First-principles data

[DFT (r2SCAN)] amorphous InGaZnO4 of low density (5.53 g/cm³), In atom (bonded to 6 O; 3.42 Å from the defect) at interstitial H (charge -1; as a hydroxyl; nearest metals In at 2.6 Å, Ga at 2.6 Å, Ga at 3.1 Å, In at 3.3 Å and Ga at 3.4 Å) (remark: not checked against measurements; a learned potential made the glass; metals trap two of the electrons, and in HSE06 such forms are almost never as stable as charge +1; without the cell's charged background, about 0.2 eV higher per unit of positive charge; with the core hole its sign may differ): initial-state In 1s binding-energy shift (relative to its element's mean in the defect-free film) = -0.06 eV, initial-state In 1s binding-energy shift (relative to the same atom without the defect) = -0.09 eV
[rev-vdW-DF2] dissociation of adsorbed Al(N(CH3)2)2 into adsorbed Al(N(CH3)2) and N(CH3)2 on Al/Co-terminated CoAl(110) (remark: this method puts whole depositions too far uphill): reaction energy (each species adsorbed separately) = 0.07 eV
[DFT (r2SCAN)] TaSi2 (space group P6_222), Si on Ta's site paired with one Ta vacancy (remark: not checked against measurements; a lower path may exist): migration volume (in the basal plane) = 11.5 Å³, Vineyard attempt frequency (in the basal plane) = 21 THz, magnitude of the saddle's imaginary frequency (in the basal plane) = 2.5 THz
[hybrid DFT (HSE06)] alpha-Al2O3 (space group R-3c), point defect Fe_{i}, charge +1, spin 3/2, about Ci symmetry, nucleus: Al with 6 O at 1.84 to 1.98 Å, 3.68 Å from the atom with the most spin, mean of 2 alike: quadrupole coupling eQVzz/h of ²⁷Al = -2.44 MHz, field-gradient asymmetry η = 0.88, net spin on the atom (in its Voronoi cell) = 0.003 electrons, net s spin on the atom (in its PAW sphere) = 0.001 electrons, net p spin on the atom (in its PAW sphere) = 0.001 electrons
[DFT (r2SCAN)] diamond cubic Si (space group Fd-3m), Mg on Si's site, charge -2: on-site force constant of Mg (in any direction) = 8.6 eV/Å²
[PBEsol + Landauer transport] P in fcc Rh (at the Σ3 (111)[1-10] coherent twin STGB), solute in place of Rh, solute density per area 5.33 nm⁻² (remark: the same calculation in r2SCAN missed its lab check on pure metals' clean boundaries; may not be converged): specific resistance added to the clean boundary's = 0.255 fΩ m², specific resistance = 0.333 fΩ m², mean electron reflection probability = 42.4 %, Landauer conductance per area = 1.272 ×10¹⁵ S/m²
[harmonic transition-state theory on rev-vdW-DF2] reaction Ti(N(CH3)2)(NH2)* → Ti(HN(CH3)2)(NH)* on N/Ti-terminated TiN(100) (remark: this method missed its lab check on barriers): log10 of the forward rate constant in s⁻¹ (200 °C) = -7.9, log10 of the forward rate constant in s⁻¹ (300 °C) = -4.0, log10 of the forward rate constant in s⁻¹ (400 °C) = -1.3, log10 of the backward rate constant in s⁻¹ (300 °C) = 5.4
[ωB97M-V//ωB97X-D3(BJ)] gas-phase dissociation InH3(py)⁻ → InH2(py) + H⁻, py: pyridine (remark: not checked against measurements): dissociation energy at 0 K = 2.99 eV
[RPBE//rev-vdW-DF2] reaction Al(EtCp)I* → Al(EtCp)* + I* on Al/Ir-terminated IrAl(110) (remark: this method puts whole depositions too far uphill): reaction energy (each species adsorbed separately) = -0.75 eV
[DD-PBE0 on HSE06 geometries] anatase TiO2 (space group I4_1/amd), point defect Cu_{Ti}, charge -2, spin 1/2, about C2v symmetry, nucleus: Cu with 6 O at 1.95 to 2.32 Å, part of the defect and with the most spin (remark: transition-metal guests' couplings missed their lab check; the orbital term is left out, and may be large): axial ⁶³Cu hyperfine coupling b (A∥ = a + 2b) = -275 MHz
[HSE06 on r2SCAN geometries] indium gallium oxide (amorphous, 1 In per 1 Ga), In atom (bonded to 6 O; 3.68 Å from the defect) at interstitial H (charge -1; as H on metal; nearest metals Ga at 1.7 Å, Ga at 2.2 Å, In at 2.3 Å, In at 2.9 Å and Ga at 3.1 Å) (remark: such values missed their lab check, which had only other elements; a learned potential made the glass; usually not the lowest form at this charge; includes a lasting rearrangement of the glass): quadrupole coupling C_Q of ¹¹⁵In = -240 MHz
[RPBE//rev-vdW-DF2] SiH2CH3(ads) → SiHCH3(ads) + H(ads) on TiSi(210) (Si termination, b < c < a setting) (remark: not checked against measurements): reaction energy (each species adsorbed separately) = 0.17 eV